Formula  Space group  Case  Functional  Remark  Result  experiment
lead tin telluride PbSnTe2  No. 160  -  vdW-DF2  -  calculated band-gap energy 0.45 eV  -
palladium sulfide (PdS)  No. 194  -  BLYP  -  calculated band-gap energy 0.00 eV  PdS (P42/m): band gap = 1.6 eV (approximate, n-type)
iridium bismuth oxide Ir2BiO6  No. 162  (11-20) facet, thickness t = 10.6 Å  HSE06 hybrid DFT  not the ground state  ionization potential 6.01 eV  -
mercury selenide (HgSe)  No. 59  (001) facet, thickness t = 19.2 Å  HSE06 hybrid DFT  doubtful: the run may have ended in a false, metastable or unconverged electronic or spin state  calculated band-gap energy 0.00 eV  bulk HgSe (F-43m): band gap = 0.0 eV (zero-gap material)
manganese palladium oxide MnPdO4  No. 12  Pd_Mn^{0}, 36 atoms per supercell  rVV10  not the ground state  total magnetic moment per cell 15 μ_B; max. atomic spin moment ms 2.579 μ_B  -
SrCu$_2$O$_2$  I4$_1$/amd, no. 141  B incorporated on the Cu sublattice, substituted fraction x = 1/12  WC  doubtful: it includes the strain energy of another functional's geometry  substitutional energy -0.55 eV  -
Ga3P2As  P3m1  -  r2SCAN meta-GGA  -  lattice parameter a 3.893 angstrom; cell parameter along the c axis 19.26 angstrom  -
strontium calcium telluride SrCa2Te3  No. 71  -  DFT-LDA  -  lowest ω_opt(Γ) (< 0 if imaginary) 65.41 1/cm  -
Zr5P2S4  No. 166  v_Zr^{0} (site 3 of 3), 33-atom cell, chemical potentials of the pure elements  r²SCAN+D3(BJ)-ATM  -  energy of formation 5.70 eV  -
CdInPSe  R3m  -  HSE06 hybrid DFT  -  atomic volume 27.2 Å³/atom  -
CsGaS3  P21/c  Sn substituting for Ga, 1 in 8  r²SCAN+rVV10  -  substitutional energy 2.12 eV  -
tetragonal germania  -  Bi_Ge, substitution level 1/8  DFT-LDA  doubtful  total magnetic moment per cell 0.249 μ_B; max. atomic spin moment ms 0.084 μ_B  -
KLi2F3  I4/mmm  (100) surface, 7.5 Å film  r2SCAN meta-GGA  -  calculated band-gap energy 6.98 eV  -
neptunium monoselenide (NpSe)  No. 225  -  DFT-LDA  doubtful: it includes the strain energy of another functional's geometry  formation energy from the elements -0.73 eV per atom  -
Ti-Ga-Sn compound Ti4Ga5Sn  No. 83  (110) facet, thickness t = 17.9 Å  HSEsol  doubtful: it includes the strain energy of another functional's geometry  specific surface energy 2.18 J/m²  -
Ba2GeSe4  No. 11  Fe_Ge, substitution level 1/4  HSE06 hybrid DFT  doubtful: it includes the strain energy of another functional's geometry  substitutional energy 0.59 eV  -